DFT results

| compound | symmetry | theory | result |
|---|---|---|---|
| hexagonal KLiSn₂Te₃ | P6₃/mmc | r2SCANh | electronic contribution to the dielectric constant 9.59; lowest zone-center optical phonon frequency 22 1/cm; frequency of the highest optical mode at the Γ point (LO–TO splitting included) 379 1/cm |
| rhombohedral PbTi₂GeO₆ | R3 | DFT (r2SCAN) | electronic contribution to the dielectric constant 5.50; lowest zone-center optical phonon frequency 57 1/cm; frequency of the highest optical mode at the Γ point (LO–TO splitting included) 734 1/cm |
| tetragonal AgAlSi₂As₄ | I4̄ | r2SCANh | electronic contribution to the dielectric constant 11.02; lowest zone-center optical phonon frequency 66 1/cm; frequency of the highest optical mode at the Γ point (LO–TO splitting included) 415 1/cm |
| orthorhombic ZnHfN₂ | Pna2₁ | DFT (r2SCAN) | electronic contribution to the dielectric constant 6.13; lowest zone-center optical phonon frequency 90 1/cm; frequency of the highest optical mode at the Γ point (LO–TO splitting included) 753 1/cm; mean polar phonon frequency 372 1/cm |
| rhombohedral MnSb₂S₄ | R3̄m | PBEsol+U, on the structure from r2SCAN+rVV10 | electronic contribution to the dielectric constant 13.29 |
| rhombohedral La₉Al₅S₂₁ | R3 | DFT (r2SCAN) | electronic contribution to the dielectric constant 6.07; lowest zone-center optical phonon frequency 40 1/cm; frequency of the highest optical mode at the Γ point (LO–TO splitting included) 494 1/cm; mean polar phonon frequency 127 1/cm |
| InTh3N5 | P4/ncc | r2SCANh | electronic contribution to the dielectric constant 7.45; lowest zone-center optical phonon frequency -53 1/cm; frequency of the highest optical mode at the Γ point (LO–TO splitting included) 722 1/cm |
| Cu3Ta7O19 | P63/m | r2SCAN+U | electronic contribution to the dielectric constant 5.73; lowest zone-center optical phonon frequency -5 1/cm |